Calculated properties

When the reaction [C4H11O3Si]* + HfCl4 → Cl* + [C4H11O3Si]HfCl3* at a full inhibitor layer of butyltrihydroxysilane (bound by Si(nBu)(OH)3 → SiC4H11O3* + ½ H2; 5.1 per nm²), less one molecule per cell, on bare Ru(0001) surface (1.57 nm² of surface per supercell) is calculated with optB88-vdW//r2SCAN+rVV10 (remark: not checked against measurements; a higher saddle may lie on the way; the reference layer relaxed to a lower form; the top may be a constrained point on the way into the layer), the saddle-point energy relative to the isolated reactants is 0.14 eV.
When the reaction Ru(tmm)(CO)3 → Ru(tmm)(CO)2* + CO (Ru(tmm)(CO)3 = tricarbonyl(trimethylenemethane)ruthenium) at a full inhibitor layer of 1,3-diisopropylimidazol-2-ylidene (bound by IiPr + H* → C9H17N2*; 0.7 per nm²) on methylated a-SiO₂ (SiOCH model) with 2.8 Si-CH₃ and 1.4 OH per nm² (1.45 nm² of surface per supercell) is calculated with r2SCAN+rVV10 (remark: not checked against measurements; from a constrained structure, not a true saddle; one patch of a glass that a learned potential made; the slab may have a lower form), the saddle-point energy relative to the isolated reactants is 2.00 eV, the barrier height measured from the adsorbed state is 2.55 eV and the shift of the transition-state energy by the inhibitor, inhibited less uninhibited surface, each at its best site is 0.80 eV.
When the reaction O-H* + GaMe3 → O-GaMe2* + CH4 (GaMe3 = trimethylgallium) at a full inhibitor layer of (dimethylamino)trimethylsilane (bound by SiMe3(NMe2) + H* → SiC3H9* + C2H7N; 2.5 per nm²) on a-HfO₂ (6.7 OH/nm²) (1.19 nm² of surface per supercell) is calculated with HSE06-D3(BJ)//r2SCAN+rVV10 (remark: not checked against measurements; one patch of a glass that a learned potential made), the saddle-point energy relative to the isolated reactants is -0.19 eV, the barrier height measured from the adsorbed state is 0.67 eV, the shift of the transition-state energy by the inhibitor, inhibited less uninhibited surface, each at its best site is 0.40 eV, the E(adsorbed products) − E(separated reactants) is -1.67 eV and the net reaction energy with reactants and products at infinite separation is -1.64 eV.
When the reaction AlEt3 → C6H14Al* + H* (by C-H scission; AlEt3 = triethylaluminium) at a full inhibitor layer of butanethiol (bound by BuSH → C4H9S* + ½ H2; 6.1 per nm²) on bare W(110) surface (1.48 nm² of surface per supercell) is calculated with rev-vdW-DF2//r2SCAN+rVV10 (remark: not checked against measurements; from a constrained structure, not a true saddle), the saddle-point energy relative to the isolated reactants is 3.47 eV, the barrier height measured from the adsorbed state is 3.94 eV and the shift of the transition-state energy by the inhibitor, inhibited less uninhibited surface, each at its best site is 5.38 eV.
When the reaction Mo(CO)6 → Mo(CO)5* + CO* at a full inhibitor layer of acetylacetone (enol) (bound by Hacac → C5H7O2* + ½ H2; 3.4 per nm²) on bare TiN(100) slab (1.78 nm² of surface per supercell) is calculated with r2SCAN+rVV10 (remark: not checked against measurements), the saddle-point energy relative to the isolated reactants is 1.22 eV, the shift of the transition-state energy by the inhibitor, inhibited less uninhibited surface, each at its best site is 2.30 eV and the E(adsorbed products) − E(separated reactants) is 1.02 eV.
When the reaction Ru(chd)(CO)3 → Ru(CO)3* + chd* (Ru(chd)(CO)3 = tricarbonyl(1,3-cyclohexadiene)ruthenium) at a full inhibitor layer of aniline (bound by aniline → C6H6N* + ½ H2; 5.4 per nm²) on bare Cu(111) surface (1.48 nm² of surface per supercell) is calculated with rev-vdW-DF2//r2SCAN+rVV10 (remark: not checked against measurements; a surface atom is drawn up, over an unknown barrier; from a constrained structure, not a true saddle), the saddle-point energy relative to the isolated reactants is 2.86 eV, the barrier height measured from the adsorbed state is 3.26 eV and the shift of the transition-state energy by the inhibitor, inhibited less uninhibited surface, each at its best site is 3.38 eV.